RbLiRuF6 (space group P312), (11-20) surface, 7.9 Å film / SevenNet-0 (machine-learned potential) / surface energy: 0.60 J/m2
Ba2 Bi2 Sn1 (space group No. 127), neutral v_Ba, 30-atom cell, chemical potentials of the pure elements / BEEF-vdW (remark: doubtful: it includes the strain energy of another functional's geometry) / formation energy: 2.23 eV
Pd1 V1 (space group No. 129), (001) surface, 11.9 Å thick layer / r²SCAN / work function: 4.83 eV
Fe2 Pt1 (space group No. 227), neutral Fe_Pt, calculated in a cell of 24 atoms / PBEsol+DMFT / largest lasting moment of a d shell in the paramagnet: 2.652 μB / largest instantaneous moment of a d shell: 2.855 μB